Calculated properties

According to PBE, HfZrTiN₃ (P6̄m2) (+0.5% biaxial strain in the (0001) plane) has a lattice strain perpendicular to the (0001) planes of -0.188 %.